Computed values

1. triclinic Hf5C3Sn2 (P-1): WC DOS within ~0.4 eV of EF 0.273 states/eV per atom
2. monoclinic Sc2FeSi2 (C2/m): hybrid DFT (HSE06) DOS within ~0.4 eV of EF 0.395 states/eV per atom
3. (10-11)-oriented rhombohedral Cr2Pd2C surface (R-3m), t_film = 4.8 Å: DFT (PBEsol) calculated bandgap energy 0.00 eV
4. tetragonal CaWO4 (I41/a), Mn incorporated on the Ca sublattice, Mn doping level: 12.5%: DFT (r2SCAN) net spin magnetisation per cell 5 μB, largest local spin magnetic moment μ_spin 4.551 μB
5. BaMo6Te6 (P-6), neutral Te vacancy (site 1 of 2), 26-atom cell: DFT (r2SCAN) avg. 1NN radial relaxation around the defect (+ outward, − inward) 0.010 angstrom, largest host-atom relaxation distance 0.097 angstrom
6. YCo2Ga2 (I4/mmm): DFT (r2SCAN) lattice constant a 4.040 angstrom, cell length c 9.727 angstrom
7. (110)-oriented cubic CaYIr surface (F-43m), t_film = 16.6 Å: vdW-DF-cx (remark: doubtful: it includes the strain energy of another functional's geometry) specific surface energy 1.19 J m⁻²
8. Sr5Ga2 (C2/c): BEEF-vdW (remark: doubtful: it includes the strain energy of another functional's geometry) formation energy from the elements -0.24 eV/atom
9. tetragonal SrNi2Si2 (I4/mmm): r2SCAN+rVV10 DOS within ~0.4 eV of EF 0.579 states/eV per atom
10. rhombohedral CaSc2MoO6 (R3), Cl incorporated on the O sublattice (4-fold site), substituted fraction x = 1/24: hybrid DFT (HSE06) calculated widest band gap in the vicinity of the Fermi level 1.836 eV, calculated electronic gap between occupied and empty levels 1.836 eV, net spin magnetisation per cell 9 μB, largest local spin magnetic moment μ_spin 1.873 μB
11. rhombohedral TlAsTe2 (R3m), neutral vacant Te site (site 2 of 2), supercell size: 28 atoms, reference: pure elements: rev-vdW-DF2 (remark: doubtful: it includes the strain energy of another functional's geometry) defect formation energy 1.89 eV
12. rhombohedral Sr3MgAl8 (R3m), neutral Sr antisite on the Mg site, 48 atoms per supercell: TM DOS within ~0.4 eV of EF 0.539 states/eV per atom
13. (010)-oriented orthorhombic SrI2 surface (Pbca), t_film = 22.7 Å: DFT (PBEsol) ionization potential (IP) 6.52 eV
14. hexagonal WC, La incorporated on the W sublattice, substituted fraction x = 1/18: DFT (r2SCAN) lattice constant a 2.950 angstrom, cell length c 2.856 angstrom, average distance from the dopant site to its 6 nearest neighbors 2.402 angstrom, atomic volume change ΔΩ/Ω0 3.318 %
15. cubic ordered Ta0.25Nb0.75C (Pm-3m), vanadium incorporated on the Ta sublattice, substituted fraction x = 1/4: DFT (PBEsol) lattice constant a 4.431 angstrom, average distance from the dopant site to its 6 nearest neighbors 2.186 angstrom, atomic volume change ΔΩ/Ω0 -1.032 %
16. rhombohedral Au2Sn3 (R-3c): hybrid DFT (HSE06) (remark: doubtful: it includes the strain energy of another functional's geometry) formation energy from the elements -0.05 eV/atom
17. tetragonal TiAu4 (I4/m): PET-MAD-S 1.6 (machine-learned potential) average volume per atom 17.0 Å3/atom
18. (100)-oriented tetragonal HgTlCl surface (P4/nmm), t_film = 10.9 Å: TASK EA 2.80 eV
19. trigonal Ta2NbWS8 (P3m1), neutral vacant W site, supercell size: 48 atoms, reference: pure elements: rVV10 defect formation energy 5.33 eV
20. beta-Mn-type Mo3Al2C: r2SCAN-L (remark: doubtful: it includes the strain energy of another functional's geometry) formation energy from the elements -0.22 eV/atom
21. LaY2Al9 (C2/m): DFT (r2SCAN) DOS within ~0.4 eV of EF 0.456 states/eV per atom
22. stannite-type Cu2HgGeS4, Ni incorporated on the Hg sublattice, substituted fraction x = 1/4: GAM (remark: doubtful: it includes the strain energy of another functional's geometry) substitutional energy 0.12 eV
23. Cu5Si (Cm): r2SCAN+D3(BJ) DOS within ~0.4 eV of EF 0.284 states/eV per atom
24. MoCr, (010) film, about 11 Å thick ({110} on the underlying cubic axes), with Ta for the outermost Cr: LDA (VWN) calculated bandgap energy 0.00 eV